Simulation summary

formula & case & method & remark & In 3d5/2 core-level binding energy (CLBE, from the surface's pre-adsorption vacuum level, aligned to one measured peak) [eV] \\
\hline
bare (111) surface of cubic bixbyite In$_{2}$O$_{3}$ & surface In atom (bonded to 5 O, and to F of the adsorbate; 1.0 Å below the adsorbate-free surface's top heavy atom; one of 4 alike) beside reacted NF3 (split into NO (with O from the slab, on O) and 3 × F (on In)), coverage = 0.56/nm2 & r²SCAN ΔSCF on r²SCAN+rVV10 geometries & its lab check passed, but had no case like this; its calibration, in a metal, may not carry over; other products may be lower & 449.72 \\
am-InGaZnO$_{4}$ with a surface OH concentration of 6.9 per nm² & surface In atom (bonded to 4 O, and to O of the adsorbate; 0.7 Å below the adsorbate-free surface's top heavy atom) beside the adsorbed product of the step O-In(acac)2* + H2O → O-In(OH)(acac)* + Hacac (earlier: In(acac)3 binds at O-H and loses acac as Hacac), coverage = 0.86/nm2 & HSE06 ΔSCF on r²SCAN+rVV10 geometries & its lab check passed, but had no case like this; one small patch, and a learned potential made the glass; the surface is metastable, as it has a lower form; its calibration, in a metal, may not carry over; the product may have lower forms & 449.11 \\